GGA-PBEsol predicts that a (100) film of AgAlO2 (about 11 Å thick) has an electron affinity χ of 4.89 eV.
HISS+SOC predicts that a free-standing 2D crystal of Cd1 I1 Sb1 (space group P2₁/m, #11) (2 layers) has an electron affinity χ of 4.72 eV.